Calculated properties

surface reaction CCHCO_ads → CHC_ads + CO_ads over Mo(110) / optB88-vdW//rev-vdW-DF2 (remark: the same calculation in rev-vdW-DF2 missed its lab check) / energy barrier for the surface reaction from the adsorbed initial state 0.77 eV